{"compound": "LaAg2Mg", "space_group": "Fm-3m", "method": "DFT-LDA", "remark": "doubtful: it includes the strain energy of another functional's geometry", "formation energy referenced to the Fm-3m phases of Mg3La and Ag3La [meV atom⁻¹]": -128.0}